Simulation summary

## Ba3B19O7 [C2, monoclinic]
r2SCAN results
modulus of rigidity: 129 GPa
Young's modulus (Y): 301 GPa

## Fe2RhPdAl4 [R-3m]
r²SCAN+rVV10 results
modulus of rigidity: 107 GPa
Young's modulus (Y): 256 GPa

## AgCuHgSiS4 [I-4, tetragonal]
r2SCAN results
modulus of rigidity: 22 GPa
Young's modulus (Y): 61 GPa

## CuAsO3 [C2/m, monoclinic]
r2SCAN results
modulus of rigidity: 47 GPa
Young's modulus (Y): 126 GPa

## Ti2VRu6SnGe2 [I4/mmm, tetragonal]
PBEsol results
modulus of rigidity: 120 GPa
Young's modulus (Y): 310 GPa

## MgCrS2 [C2/c]
r2SCAN results
modulus of rigidity: 47 GPa
Young's modulus (Y): 116 GPa

## FrK2As [P-3m1]
r2SCAN results
modulus of rigidity: 6 GPa
Young's modulus (Y): 15 GPa

## Ru3Rh [Pm-3m, cubic]
r2SCAN results
modulus of rigidity: 208 GPa
Young's modulus (Y): 515 GPa

## Co2Ti4N3 [P4/mmm, tetragonal]
PBEsol results
modulus of rigidity: 144 GPa
Young's modulus (Y): 365 GPa

## Cs2BaTe2 [Ibam]
r²SCAN+rVV10 results
modulus of rigidity: 3 GPa
Young's modulus (Y): 9 GPa

## SrAuSb [P-6m2, hexagonal]
r²SCAN+rVV10 results
modulus of rigidity: 28 GPa
Young's modulus (Y): 73 GPa

## Sc2WCoOs4B2 [P4/mbm, tetragonal]
r2SCAN results
modulus of rigidity: 150 GPa
Young's modulus (Y): 382 GPa

## LaMgCo2 [Pmma, orthorhombic]
PBEsol results
modulus of rigidity: 28 GPa
Young's modulus (Y): 74 GPa

## Sm2Cr2Co15 [R-3m]
r2SCAN results
modulus of rigidity: 60 GPa
Young's modulus (Y): 159 GPa

## Fe6NiRh4Ga [P4/mmm, tetragonal]
r2SCAN results
modulus of rigidity: 84 GPa
Young's modulus (Y): 222 GPa

## BaAgNiMn3F11 [R3c, rhombohedral]
r2SCAN results
modulus of rigidity: 26 GPa
Young's modulus (Y): 71 GPa